{"compound": "amorphous In-Zn oxide (In:Zn = 1:5)", "system": "O atom (bonded to 3 Zn; to 1 In and 3 Zn without the defect; 1.64 Å from the defect) at interstitial H (charge -1; as a hydroxyl; nearest metals Zn at 2.3 Å, Zn at 2.3 Å, Zn at 2.5 Å, Zn at 2.5 Å and In at 2.6 Å)", "method": "r2SCAN meta-GGA", "remark": "not checked against measurements; a learned potential made the glass; it may ionize in a larger cell; metals trap two of the electrons, and in HSE06 such forms are almost never as stable as charge +1; without the cell's charged background, about 0.2 eV higher per unit of positive charge; with the core hole its sign may differ", "initial-state O 1s binding energy relative to the average for oxygen in the defect-free film [eV]": -0.23, "defect-induced initial-state shift in the O 1s binding energy of the same atom [eV]": -0.03}
{"compound": "gaseous AlMe2(GeH3)", "system": "name: (germyl)dimethylaluminium", "method": "G0W0@ωB97X-D3(BJ)//ωB97X-D3(BJ)", "remark": "not checked against measurements", "negative of the energy of occupied level 2 relative to vacuum, counted from the highest, degenerate levels grouped [eV]": 10.4, "negative of the energy of occupied level 3 relative to vacuum, counted from the highest, degenerate levels grouped [eV]": 11.8, "negative of the energy of occupied level 4 relative to vacuum, counted from the highest, degenerate levels grouped [eV]": 13.2, "negative of the energy of occupied level 5 relative to vacuum, counted from the highest, degenerate levels grouped [eV]": 13.9, "negative of the energy of occupied level 6 relative to vacuum, counted from the highest, degenerate levels grouped [eV]": 14.2, "negative of the energy of occupied level 7 relative to vacuum, counted from the highest, degenerate levels grouped [eV]": 17.8}
{"compound": "GeTe", "space_group": "R3m, no. 160", "system": "polar rhombohedral structure, in uniaxial strain normal to (10-10), lateral lattice held", "method": "r2SCAN meta-GGA", "length of the most stretched Ge–Te bond at 3.8% tensile strain [angstrom]": 2.971, "length of the most stretched Ge–Te bond at 4.5% tensile strain [angstrom]": 3.046, "length of the most stretched Ge–Te bond at 6% tensile strain [angstrom]": 3.141}
{"compound": "gaseous C6H12BNO3 (SMILES C1C[N+]23CCO[B-]2(O1)OCC3)", "system": "from the crystal with space group Pca21, 4 formula units per primitive cell", "method": "rev-vdW-DF2", "dipole moment [D]": 6.27, "harmonic frequency of the softest vibrational mode [1/cm]": 136, "mean r(B–O) [angstrom]": 1.436, "mean r(B–N) [angstrom]": 1.789}
{"compound": "2H-WSe2", "system": "substitutional N on the Se site (NSe), 2H polytype, at the measured lattice, charge -1, C3v symmetry, local vibrational mode: the 2nd highest of 3, mainly a stretch of W-N, degenerate", "method": "RPBE", "mode frequency (harmonic) [1/cm]": 551}
{"compound": "Ge(100)-(2×1), with one H on each dimer atom", "system": "band of the N-C stretch of CH3 bonded to N (mixed with the C-C stretch of CH3 bonded to C; rock of CH3 bonded to C; one mode per cell) at the reacting site after the step Ge-H* + Hf(NEtMe)4 → Ge-NEtMe* + HfH(NEtMe)3, 1.3 nm² cell", "method": "rev-vdW-DF2", "remark": "the product may have lower forms", "harmonic normal-mode frequency [1/cm]": 974}
{"compound": "clean β-Ga2O3(010) surface", "system": "surface Ga atom (bonded to 3 O, and to 2 F of the adsorbate; 0.1 Å above the adsorbate-free surface's top heavy atom) beside reacted MoF6 (split into F4Mo (on Ga and O) and 2 × F (on Ga)), at a coverage of 0.73/nm²", "method": "PBEsol ΔSCF on r2SCAN+rVV10 geometries", "remark": "its lab check passed, but had no case like this; the surface is metastable, as it has a lower form; its calibration, in a metal, may not carry over; other products may be lower", "EB(Ga 2p3/2) (adsorbate-free surface E_vac = 0, calibrated to one experimental line) [eV]": 1123.81}
{"compound": "chlorinated monoclinic HfO2(-111), with 9.2 Cl per nm²", "system": "ligand transfer Cl* + H(Me2amd) → Me2amd* + HCl (Me2amd = N,N'-dimethylacetamidinate), which hands Me2amd to a top Hf atom (originally bonded to 4 O and 3 Cl), 1.31 nm² cell", "method": "r2SCAN+rVV10", "remark": "this method missed its lab check on barriers; a far lower form of the product probably exists; a lower path may exist; a surface atom is also pulled from its site; includes the strain of a crowded layer; the saddle may be that of another motion", "energy barrier of the back reaction from the adsorbed products [eV]": 0.30}